Computed values

formula; system; method; remark; result
Hg at the fcc Al Σ9 (221)[1-10] symmetric tilt GB; substitutional at an Al site 0.6 Å from the GB plane, one solute per 0.96 nm²; r²SCAN; this method missed its lab check; ΔE_seg (bulk Al substitutional reference, negative = exothermic segregation) -0.49 eV
Mg at the Al/TiN coincidence phase boundary with (111) planes facing each other and Ti-terminated TiN; 1 solute per 0.90 nm², 13:12 surface unit cell match, twist angle 16.1°, TiN strain -1.7% and -1.7%; r²SCAN; "not checked against measurements; an idealized interface, with no sites tried inside the TiN"; solute binding energy at the most stable site relative to a substitutional site in bulk Al, negative if bound -0.14 eV